DFT results

Task: estimate the r2SCAN shifted to the HSE06 gap result for PbSrBr2F2 in P4mm.
Answer: lowest photon energy with direct absorption coefficient α_dir ≥ 1 μm⁻¹ 4.40 eV, calculated absorption edge offset above Eg 0.07 eV, lowest photon energy with direct absorption coefficient α_dir ≥ 10 μm⁻¹ 5.15 eV, direct-transition absorption coefficient α(589 nm) 0.00 per μm and limiting efficiency of a 0.5-micrometre-thick solar cell based on the direct absorption spectrum 0.0 %

Task: estimate the r2SCAN shifted to the HSE06 gap result for Ba2K14O9 in P-3.
Answer: lowest photon energy with direct absorption coefficient α_dir ≥ 1 μm⁻¹ 3.38 eV, calculated absorption edge offset above Eg 0.53 eV, lowest photon energy with direct absorption coefficient α_dir ≥ 10 μm⁻¹ 3.99 eV, direct-transition absorption coefficient α(589 nm) 0.00 per μm and limiting efficiency of a 0.5-micrometre-thick solar cell based on the direct absorption spectrum 2.2 %

Task: estimate the r2SCAN+U+rVV10 shifted to the HSE06 gap result for VSrI4 in C2/m.
Answer: lowest photon energy with direct absorption coefficient α_dir ≥ 1 μm⁻¹ 3.91 eV, calculated absorption edge offset above Eg 0.16 eV, lowest photon energy with direct absorption coefficient α_dir ≥ 10 μm⁻¹ 4.92 eV, direct-transition absorption coefficient α(589 nm) 0.00 per μm and limiting efficiency of a 0.5-micrometre-thick solar cell based on the direct absorption spectrum 0.1 %

Q: What does r2SCAN shifted to the HSE06 gap give for AlK2CsO3 in C2/m?
A: The lowest photon energy with direct absorption coefficient α_dir ≥ 1 μm⁻¹ is 5.24 eV, the calculated absorption edge offset above Eg is 0.73 eV, the lowest photon energy with direct absorption coefficient α_dir ≥ 10 μm⁻¹ is 5.69 eV, the direct-transition absorption coefficient α(589 nm) is 0.00 per μm and the limiting efficiency of a 0.5-micrometre-thick solar cell based on the direct absorption spectrum is 0.0 %.

Task: estimate the r2SCAN shifted to the HSE06 gap result for BiLa3O4Cl4 in Amm2.
Answer: lowest photon energy with direct absorption coefficient α_dir ≥ 1 μm⁻¹ 5.16 eV, calculated absorption edge offset above Eg 0.12 eV, lowest photon energy with direct absorption coefficient α_dir ≥ 10 μm⁻¹ 5.51 eV, direct-transition absorption coefficient α(589 nm) 0.00 per μm and limiting efficiency of a 0.5-micrometre-thick solar cell based on the direct absorption spectrum 0.0 %

Task: estimate the r2SCAN shifted to the HSE06 gap result for RaLi2Se2 in I4/mmm.
Answer: lowest photon energy with direct absorption coefficient α_dir ≥ 1 μm⁻¹ 3.17 eV, calculated absorption edge offset above Eg 0.33 eV, lowest photon energy with direct absorption coefficient α_dir ≥ 10 μm⁻¹ 3.97 eV, direct-transition absorption coefficient α(589 nm) 0.00 per μm and limiting efficiency of a 0.5-micrometre-thick solar cell based on the direct absorption spectrum 2.7 %

Task: estimate the r2SCAN shifted to the HSE06 gap result for GaInO3 in R-3.
Answer: lowest photon energy with direct absorption coefficient α_dir ≥ 1 μm⁻¹ 3.69 eV, calculated absorption edge offset above Eg 0.27 eV, lowest photon energy with direct absorption coefficient α_dir ≥ 10 μm⁻¹ 4.48 eV, direct-transition absorption coefficient α(589 nm) 0.00 per μm and limiting efficiency of a 0.5-micrometre-thick solar cell based on the direct absorption spectrum 0.6 %

Task: estimate the r2SCAN+rVV10 shifted to the HSE06 gap result for ThLi2K2Se4 in C2/m.
Answer: lowest photon energy with direct absorption coefficient α_dir ≥ 1 μm⁻¹ 3.14 eV, calculated absorption edge offset above Eg 0.20 eV, lowest photon energy with direct absorption coefficient α_dir ≥ 10 μm⁻¹ 3.68 eV, direct-transition absorption coefficient α(589 nm) 0.00 per μm and limiting efficiency of a 0.5-micrometre-thick solar cell based on the direct absorption spectrum 3.4 %

Q: What does r2SCAN shifted to the HSE06 gap give for DyNa2IO6 in P21/c (remark: 4f levels left out)?
A: The lowest photon energy with direct absorption coefficient α_dir ≥ 1 μm⁻¹ is 5.00 eV, the calculated absorption edge offset above Eg is 0.35 eV, the lowest photon energy with direct absorption coefficient α_dir ≥ 10 μm⁻¹ is 5.72 eV, the direct-transition absorption coefficient α(589 nm) is 0.00 per μm and the limiting efficiency of a 0.5-micrometre-thick solar cell based on the direct absorption spectrum is 0.0 %.

Q: What does r2SCAN+rVV10 shifted to the HSE06 gap give for AuRb6H2Cl3 in C2/m?
A: The lowest photon energy with direct absorption coefficient α_dir ≥ 1 μm⁻¹ is 3.88 eV, the calculated absorption edge offset above Eg is 0.06 eV, the lowest photon energy with direct absorption coefficient α_dir ≥ 10 μm⁻¹ is 4.39 eV, the direct-transition absorption coefficient α(589 nm) is 0.00 per μm and the limiting efficiency of a 0.5-micrometre-thick solar cell based on the direct absorption spectrum is 0.1 %.

Q: What does r2SCAN shifted to the HSE06 gap give for AlBe2RbF8 in R-3m?
A: The lowest photon energy with direct absorption coefficient α_dir ≥ 1 μm⁻¹ is 9.24 eV, the calculated absorption edge offset above Eg is 0.18 eV, the lowest photon energy with direct absorption coefficient α_dir ≥ 10 μm⁻¹ is 10.94 eV, the direct-transition absorption coefficient α(589 nm) is 0.00 per μm and the limiting efficiency of a 0.5-micrometre-thick solar cell based on the direct absorption spectrum is 0.0 %.

Q: What does r2SCAN shifted to the HSE06 gap give for Na2Y2O7B2 in P21/c?
A: The lowest photon energy with direct absorption coefficient α_dir ≥ 1 μm⁻¹ is 6.45 eV, the calculated absorption edge offset above Eg is 0.27 eV, the lowest photon energy with direct absorption coefficient α_dir ≥ 10 μm⁻¹ is 7.28 eV, the direct-transition absorption coefficient α(589 nm) is 0.00 per μm and the limiting efficiency of a 0.5-micrometre-thick solar cell based on the direct absorption spectrum is 0.0 %.